Computed values

At the DFT (r2SCAN) level, Nb₂Mo₂W₂IrPt (space group P1) (superlattice with a 4 + 4 repeat) shows a mean distance from W to its 14 nearest neighbours of 2.930 Å.